Simulation summary

Formula  Symmetry  System  Theory  Remark  Result
Ta3Ni  P4/mmm, tetragonal  -  DFT-r2SCAN  -  atomic volume 16.2 Å³ per atom
CaCdAsH  P63mc, hexagonal  +0.5% axial strain in the [11-20] direction  DFT-PBEsol  doubtful  average electronic part of the relative permittivity 9.668; orientationally averaged refractive index in the long-wavelength limit 3.109
ScTaP2  I41/amd  -  PET-OMAD-S (machine-learned potential)  without LO-TO splitting  highest phonon wavenumber at q = 0 (without LO–TO splitting) 404 cm^-1
NbRhPb  F-43m, cubic  -  DFT-PBEsol  -  atomic volume 20.0 Å³ per atom
LaCoSi  P4/nmm, tetragonal  -  SOGGA  -  density of states within about 0.2 eV of the Fermi energy 0.506 states/eV per atom; near-EF spin polarization 36.97 %; maximum local spin moment 0.347 Bohr magnetons
PdCdAu2  F222, orthorhombic  -  DFT-PBEsol  -  atomic volume 16.7 Å³ per atom
ZnBe4S2Se3  Imm2, orthorhombic  -  DFT-r2SCAN  -  atomic volume 17.1 Å³ per atom
AgTaCu2  P-6m2, hexagonal  -  DFT-HSE06  -  formation enthalpy 0.21 eV per atom
zincblende CdSe  -  +1% axial strain in the [110] direction  WC  -  ΔE vs. the undeformed cell 0.371 meV/atom; uniaxial tensile stress (negative in compression) 0.436 GPa
MgMnSn  P4/nmm, tetragonal  -  PET-OMat-S (machine-learned potential)  -  atomic volume 20.1 Å³ per atom
Cd3ZnS3Te  Pm  -  DFT-PBEsol  -  electron band mass 0.11 m₀
K2H2S  C2/c  -  evGW0@r2SCAN  -  calculated band gap Eg 6.41 eV
SnSi4GeC4  Cm, monoclinic  -  DFT-r2SCAN  -  formation enthalpy 0.15 eV per atom
AlBAsSb  Pmm2, orthorhombic  (001) in-plane biaxial strain of -0.5%  MGGAC  doubtful: so small a gap may close between the k-points  calculated band gap Eg 0.09 eV
Al2In2N2PAs  Pmm2, orthorhombic  (100) in-plane biaxial strain of -1%  TM  -  atomic volume 17.4 Å³ per atom
AuAl3P4  P3m1, trigonal  -  DFT-r2SCAN  -  atomic volume 20.7 Å³ per atom